NaBiO2 (space group C2/m); PBE; d_min(Bi–any atom) 2.142 Å
bismuth ferrite (space group C2/m, no. 12); PBEsol (remark: not the ground state); d_min(Bi–any atom) 2.244 Å